crystal & system & theory & remark & shift of the electron barrier (positive if the effective work function rises) [eV] \\
\hline
interstitial N in a stack of amorphous SiO2 between TiN(001) electrodes with 1.7 more O per nm² & 2.0 Å from the electrode's outer plane at interface 1, 8.6×10¹³ per cm² & r2SCAN & one site in one model; another form of the defect shifts it differently; only its sign was checked against measurements & 0.25 \\
O on N's site in a stack of amorphous HfO2 between TiN(001) electrodes with 5.2 more O per nm² & 4.3 Å inside the electrode from interface 1, at a site bonded to 6 Ti, 8.6×10¹³ per cm² & HSE06 & one site in one model; only its sign was checked against measurements & -0.02 \\
orthorhombic Hf0.5Zr0.5O2 MIM capacitor with (111)-oriented TiN electrodes, 5.6 added O atoms per nm² and one N replaced by Al & at interface 1, in the electrode monolayer next to the oxide, with 6 Ti–defect bonds, 6.3×10¹³ cm⁻² & LAK & one site in one model; the defect moves or rebonds away from this site; the oxide holds a little charge at the Fermi level; only its sign was checked against measurements & 0.04 \\
interstitial B in a stack of monoclinic HfO2(001) between Ti3AlC(001) electrodes & in the electrode's outer plane at interface 1, 7.5×10¹³ per cm² & LAK & one site in one model; only its sign was checked against measurements & 0.09 \\
H_i in a supercell of a-Ta2O5 between TiN(001) electrode slabs with an added 5.2 O per nm² & d = 2.4 Å from the electrode's outermost plane, interface 1, 8.6×10¹³ cm^-2 & r2SCAN & one site in one model; only its sign was checked against measurements & -0.11 \\
H_O in the Pt(111)–m-HfO2(010)–Pt(111) capacitor stack & site coordinated to 2 Hf and 1 Pt, 1.7 Å from the electrode's surface plane at interface 1, 9.4×10¹³ cm⁻² & PBEsol & one site in one model; only its sign was checked against measurements & -0.25 \\
F-substituted O site in an a-SiO2 stack with W(110) electrodes on both sides and 1.8 more O per square nanometre & site coordinated to 1 Si and 2 W, 3.0 Å from the electrode's surface plane at interface 1, 8.8×10¹³ cm⁻² & PBEsol & one site in one model; the defect moves or rebonds away from this site; includes a wider rearrangement of the stack; only its sign was checked against measurements & 0.18 \\
lanthanum on zirconium's site in a stack of monoclinic ZrO2(010) sandwiched between TiN(001) electrodes with 5.5 more oxygen atoms per nm² & 2.8 Å from the electrode surface plane at interface 1, coordinated by 7 O, 9.2×10¹³ cm⁻² & r2SCAN & one site in one model; includes a wider rearrangement of the stack; another form of the defect shifts it differently; only its sign was checked against measurements & 0.25 \\
oxygen vacancy in an O-rich Ru(0001)/a-SiO2/Ru(0001) stack (1.1 additional O per nm²) & site coordinated to 1 Ru and 1 Si, 2.0 Å from the electrode's surface plane at interface 1, 10.5×10¹³ cm⁻² & LAK & one site in one model; only its sign was checked against measurements & 0.08 \\
Cl-substituted O site in an a-SiO2 stack with Mo(110) electrodes on both sides and 1.8 more O per square nanometre & site coordinated to 2 Mo and 1 Si, 2.0 Å from the electrode's surface plane at interface 1, 8.9×10¹³ cm⁻² & HSE06 & one site in one model; the defect moves or rebonds away from this site; includes another atom's leaving its site; includes a wider rearrangement of the stack; only its sign was checked against measurements & 0.15 \\
interstitial oxygen in an m-HfO2(001) stack contacted on both sides by TaN(001) electrodes & N = 7.5×10¹³ cm⁻², inside the electrode at 3.4 Å from interface 1 & r2SCAN & one site in one model; includes a wider rearrangement of the stack; only its sign was checked against measurements & -0.01 \\
Al on Mo's site in a stack of monoclinic HfO2(010) between Mo(110) electrodes with 5.6 more O per nm² & in the electrode's outer plane at interface 1, at a site bonded to 9 Mo + 2 O, 9.4×10¹³ per cm² & PBEsol & one site in one model; only its sign was checked against measurements & -0.02 \\
Al on Ru's site in a stack of amorphous HfO2 between Ru(0001) electrodes & electrode surface layer at interface 1, local coordination 1×Hf + 9×Ru, areal concentration 10.5×10¹³ cm⁻² & PBEsol & one site in one model; only its sign was checked against measurements & -0.06 \\
F_i in an amorphous-Al2O3 stack bounded by W(110) electrodes, with 6.2 more O atoms per nm² & d = 1.8 Å from the electrode's outermost plane, interface 1, 8.8×10¹³ cm^-2 & LAK & one site in one model; only its sign was checked against measurements & 0.24 \\
N_i in an amorphous-HfO2 stack bounded by W(110) electrodes, with 6.2 more O atoms per nm² & d = 1.3 Å from the electrode's outermost plane, interface 1, 8.8×10¹³ cm^-2 & r2SCAN & one site in one model; includes a wider rearrangement of the stack; only its sign was checked against measurements & 0.12 \\
C on O's site in a stack of orthorhombic Hf0.5Zr0.5O2 between W(001) electrodes with 6.0 more O per nm² & electrode surface layer at interface 1, local coordination 1×W + 2×Zr, areal concentration 7.5×10¹³ cm⁻² & PBEsol & one site in one model; the defect moves or rebonds away from this site; only its sign was checked against measurements & -0.17 \\